Computed values

formula; system; functional; remark; result
amorphous InGaZnO4 cooled from the melt at 3 K/ps; "In atom (bonded to 5 O; 3.63 Å from the defect) at an O vacancy holding one H (charge -1; as H on metal; the missing O was bonded to 1 In and 2 Ga; nearest metals Ga at 1.6 Å, In at 1.6 Å, Ga at 2.2 Å, In at 3.1 Å and Ga at 3.6 Å)"; LAK on r²SCAN geometries; "such values missed their lab check, which had only other elements; a learned potential made the glass; metals trap two of the electrons, and in HSE06 such forms are almost never as stable as charge +1; the sign means little, as η is near 1"; quadrupole coupling C_Q of ¹¹⁵In -250 MHz
amorphous In-Ga oxide (In:Ga = 3:1); "In atom (bonded to 6 O; 2.62 Å from the defect) at an O vacancy holding two H (charge +2; as one H on metal and a hydroxyl; the missing O was bonded to 2 In and 2 Ga; nearest metals Ga at 2.0 Å, In at 2.2 Å, Ga at 2.2 Å, In at 2.7 Å and Ga at 3.4 Å)"; LAK on r²SCAN geometries; "such values missed their lab check, which had only other elements; a learned potential made the glass"; quadrupole coupling C_Q of ¹¹⁵In 188 MHz
amorphous oxide of In and Zn in the atomic ratio 5:1; "In atom (neighbours O at 1.97, 2.00, 2.03 and 2.22 Å; nearest metal In at 3.00 Å; 2.42 Å from the defect) at an O vacancy (charge +2; the missing O was bonded to 1 In and 2 Zn; nearest metals In at 2.4 Å, Zn at 2.4 Å, Zn at 2.7 Å, In at 3.6 Å and In at 3.7 Å)"; r2SCAN; "such values missed their lab check, which had only other elements; a learned potential made the glass"; "quadrupole coupling C_Q of ¹¹⁵In 498 MHz; field-gradient asymmetry η 0.71"
amorphous multicomponent oxide with In, Ga and Zn cations in a mole ratio of 4:1:1; "In atom (bonded to 6 O; to 5 O without the defect; 3.50 Å from the defect) at an O vacancy holding one H (charge +1; as H on metal; the missing O was bonded to 4 In; nearest metals In at 2.0 Å, In at 2.1 Å, In at 2.2 Å, In at 2.8 Å and In at 3.7 Å)"; HSE06 on r²SCAN geometries; "such values missed their lab check, which had only other elements; a learned potential made the glass"; quadrupole coupling C_Q of ¹¹⁵In -221 MHz
amorphous multicomponent oxide with In, Ga and Zn cations in a mole ratio of 2:1:1; "In atom (bonded to 4 O; 3.33 Å from the defect) at an O vacancy (charge +2; the missing O was bonded to 3 In and 1 Zn; nearest metals In at 2.2 Å, In at 2.6 Å, Zn at 2.7 Å, In at 2.7 Å and In at 3.3 Å)"; r2SCAN; "such values missed their lab check, which had only other elements; a learned potential made the glass; includes a lasting rearrangement of the glass"; "quadrupole coupling C_Q of ¹¹⁵In -245 MHz; field-gradient asymmetry η 0.77"
amorphous multicomponent oxide with In, Ga and Zn cations in a mole ratio of 4:2:3; "In atom (bonded to 5 O; 3.95 Å from the defect) at an O vacancy (charge +2; the missing O was bonded to 1 In, 1 Ga and 1 Zn; nearest metals Zn at 2.2 Å, In at 2.2 Å, Ga at 2.3 Å, Zn at 3.3 Å and In at 3.4 Å)"; HSE06 on r²SCAN geometries; "such values missed their lab check, which had only other elements; a learned potential made the glass"; quadrupole coupling C_Q of ¹¹⁵In -210 MHz
amorphous multicomponent oxide with In, Ga and Zn cations in a mole ratio of 2:2:1; In atom (bonded to 6 O at 2.05 to 2.60 Å), defect-free, quenched sample 3; LAK on r²SCAN geometries; "such values missed their lab check, which had only other elements; a learned potential made the glass"; quadrupole coupling C_Q of ¹¹⁵In -264 MHz
amorphous multicomponent oxide with In, Ga and Zn cations in a mole ratio of 1:1:2; "In atom (bonded to 6 O; to 5 O without the defect; 2.76 Å from the defect) at an O vacancy holding two H (charge +2; as one H on metal and a hydroxyl; the missing O was bonded to 2 In and 2 Zn; nearest metals In at 2.0 Å, Zn at 2.5 Å, In at 2.8 Å, Zn at 3.1 Å and Zn at 3.5 Å)"; r2SCAN; "such values missed their lab check, which had only other elements; a learned potential made the glass"; "quadrupole coupling C_Q of ¹¹⁵In 253 MHz; field-gradient asymmetry η 0.49"
amorphous multicomponent oxide with In, Ga and Zn cations in a mole ratio of 10:1:1; In atom (bonded to 4 O at 1.98 to 2.09 Å), defect-free, quenched sample 3; HSE06 on r²SCAN geometries; "such values missed their lab check, which had only other elements; a learned potential made the glass"; quadrupole coupling C_Q of ¹¹⁵In -294 MHz
amorphous In2O3; "In atom (bonded to 6 O and 1 H; to 6 O without the defect; 2.03 Å from the defect) at interstitial H (charge -1; as H on metal; nearest metals In at 1.9 Å, In at 2.0 Å, In at 2.9 Å, In at 3.0 Å and In at 3.2 Å)"; LAK on r²SCAN geometries; "such values missed their lab check, which had only other elements; a learned potential made the glass; usually not the lowest form at this charge; the sign means little, as η is near 1"; quadrupole coupling C_Q of ¹¹⁵In -107 MHz
amorphous In-Ga-Zn oxide (In:Ga:Zn = 1:1:4); "In atom (bonded to 6 O; 3.98 Å from the defect) at interstitial H (charge +1; as a hydroxyl; nearest metals Zn at 2.3 Å, Ga at 2.5 Å, Zn at 2.5 Å, In at 2.6 Å and Zn at 2.9 Å)"; LAK on r²SCAN geometries; "such values missed their lab check, which had only other elements; a learned potential made the glass; includes a lasting rearrangement of the glass"; quadrupole coupling C_Q of ¹¹⁵In -338 MHz
amorphous oxide of In and Ga in the atomic ratio 1:2; "In atom (bonded to 5 O; 2.86 Å from the defect) at interstitial H (charge +1; as a hydroxyl; nearest metals Ga at 2.5 Å, In at 2.6 Å, In at 2.6 Å, In at 2.9 Å and In at 2.9 Å)"; HSE06 on r²SCAN geometries; "such values missed their lab check, which had only other elements; a learned potential made the glass; includes a lasting rearrangement of the glass; the sign means little, as η is near 1"; quadrupole coupling C_Q of ¹¹⁵In -194 MHz
amorphous multicomponent oxide with In, Ga and Zn cations in a mole ratio of 3:1:2; In atom (bonded to 5 O at 2.01 to 2.26 Å), defect-free, quenched sample 4; r2SCAN; "such values missed their lab check, which had only other elements; a learned potential made the glass"; "quadrupole coupling C_Q of ¹¹⁵In -388 MHz; field-gradient asymmetry η 0.71"
amorphous oxide of In and Zn in the atomic ratio 1:1; In atom (bonded to 6 O at 2.09 to 2.31 Å), defect-free, quenched sample 3; r2SCAN; "such values missed their lab check, which had only other elements; a learned potential made the glass"; "quadrupole coupling C_Q of ¹¹⁵In 217 MHz; field-gradient asymmetry η 0.53"